Al(CH3)3Cl* dissociation to Al(CH3)3* + Cl* at the (0001) surface of ruthenium by harmonic transition-state theory on optB88-vdW//rev-vdW-DF2 (remark: the same calculation in rev-vdW-DF2 missed its lab check on barriers; a bond is so stretched that an adsorbate may be little more than its pieces; the barrier may be far too high, as the path may not begin at the reactant's lowest pose; further bonds break past the saddle) → log10 of the forward rate constant in s⁻¹ at 200 °C 0.1, log10 of the forward rate constant in s⁻¹ at 300 °C 2.6, log10 of the forward rate constant in s⁻¹ at 400 °C 4.5
H_i in a-InGaZnO4 (quench rate 3 K/ps), 168-atom supercell, sample 1 by HSE06 (relaxed in HSE06) (remark: a learned potential made the glass; the activation energy is too high, to judge by measurements; corrected for the glass's own relaxation) → Em (long-range, from the deepest site), q = +1 1.47 eV